Computed values

Ga2MgN4Sn [Pmm2, no. 25] was studied in HISS (remark: doubtful), where its directional harmonic mean hole mass ⟨1/mh*⟩⁻¹ equals 1.151 m0.
Within PBEsol+D3, As2ClLuO4 [P4/mmm, no. 123] is found to have a directional harmonic mean hole mass ⟨1/mh*⟩⁻¹ of 1.088 m0.
BeC4HgN4S4 [I-4, no. 82] was studied in GGA-PBEsol, where its directional harmonic mean hole mass ⟨1/mh*⟩⁻¹ equals 2.563 m0, its polycrystalline shear modulus in the Voigt-Reuss-Hill approximation equals 4.18 GPa, its E_Hill equals 10.42 GPa, its elastic constant C11 equals 23.22 GPa and its elastic constant C12 equals 2.43 GPa.
ordered PbZnS0.5Se1.5 [Pm, no. 6] was studied in r2SCAN meta-GGA (remark: doubtful: it relaxed to a cell whose proportions differ from the given one's by over 8%), where its directional harmonic mean hole mass ⟨1/mh*⟩⁻¹ equals 0.380 m0.
OPScSr [Pmc21, no. 26] was studied in GGA-PBEsol, where its directional harmonic mean hole mass ⟨1/mh*⟩⁻¹ equals 0.494 m0.
Within r2SCAN+D3(BJ)-ATM, LuNaO6Sb2 [R3, no. 146] is found to have a directional harmonic mean hole mass ⟨1/mh*⟩⁻¹ of 1.672 m0.
Li2ZnSc2Se4S [Cm] was studied in r2SCAN meta-GGA (remark: doubtful), where its directional harmonic mean hole mass ⟨1/mh*⟩⁻¹ equals 1.143 m0.
Within GGA-PBEsol, Hf2NbO8Y [I-4, no. 82] is found to have a directional harmonic mean hole mass ⟨1/mh*⟩⁻¹ of 1.831 m0.
Within DFT-LDA, Cs2Na2Te4Ti [C222, no. 21] is found to have a directional harmonic mean hole mass ⟨1/mh*⟩⁻¹ of 0.925 m0.
Ba2O6SnZr [P4/mmm, no. 123] was studied in GGA-PBEsol (remark: doubtful), where its directional harmonic mean hole mass ⟨1/mh*⟩⁻¹ equals 1.338 m0.
Within revTPSS, GeI6SbTl [P312, no. 149] is found to have a directional harmonic mean hole mass ⟨1/mh*⟩⁻¹ of 0.404 m0.
CsH2I [Pmmn, no. 59] was studied in DFT-LDA, where its directional harmonic mean hole mass ⟨1/mh*⟩⁻¹ equals 1.252 m0.
CdKNaS2 [I-4m2, no. 119] was studied in GGA-PBEsol, where its directional harmonic mean hole mass ⟨1/mh*⟩⁻¹ equals 0.636 m0, its elastic constant C11 equals 56.37 GPa, its elastic constant C12 equals 12.13 GPa, its elastic constant C13 equals 10.12 GPa and its elastic constant C33 equals 38.26 GPa.
Within DFT-LDA, MgN2Sn [Cm, no. 8] (remark: doubtful) is found to have a directional harmonic mean hole mass ⟨1/mh*⟩⁻¹ of 1.438 m0.
Within r2SCAN meta-GGA, MgHg2Zn2S5 [Imm2] is found to have a directional harmonic mean hole mass ⟨1/mh*⟩⁻¹ of 0.439 m0.
Within DFT-LDA, AlF6LiRb2 [P-3m1, no. 164] (remark: doubtful) is found to have a directional harmonic mean hole mass ⟨1/mh*⟩⁻¹ of 7.114 m0.
BrILaO2Y [Imm2, no. 44] was studied in r2SCAN+D3(BJ), where its directional harmonic mean hole mass ⟨1/mh*⟩⁻¹ equals 0.866 m0, its highest Gamma-point phonon wavenumber of the calculated cell equals 571.0 cm^-1 and its E_mix (ref. Y2O2BrI and La2O2BrI, both P4mm) equals 13.34 meV per atom.
AuCl2CuS4 [C2, no. 5] was studied in rVV10, where its directional harmonic mean hole mass ⟨1/mh*⟩⁻¹ equals 1.601 m0, its highest Gamma-point phonon wavenumber of the calculated cell equals 612.3 cm^-1 and its E_mix (ref. AuS2Cl and CuS2Cl, both C2221) equals 2.705 meV per atom.
AlBiF6 [R-3, no. 148] was studied in r2SCAN meta-GGA (remark: doubtful), where its directional harmonic mean hole mass ⟨1/mh*⟩⁻¹ equals 7.367 m0.
ordered Sn0.5Ge0.25Si0.25O2 [Imm2, no. 44] was studied in mBEEF, where its directional harmonic mean hole mass ⟨1/mh*⟩⁻¹ equals 1.446 m0.
CoH6Y [R-3m, no. 166] was studied in TPSS, where its directional harmonic mean hole mass ⟨1/mh*⟩⁻¹ equals 0.385 m0.
Ca2PbS3 [P-3m1, no. 164] was studied in r2SCAN meta-GGA, where its directional harmonic mean hole mass ⟨1/mh*⟩⁻¹ equals 0.428 m0.
ZnSiN2 [I-42d] was studied in DFT-LDA, where its directional harmonic mean hole mass ⟨1/mh*⟩⁻¹ equals 1.228 m0.
Within r2SCAN meta-GGA, AuClCs2 [R-3m, no. 166] (remark: doubtful) is found to have a directional harmonic mean hole mass ⟨1/mh*⟩⁻¹ of 3.150 m0.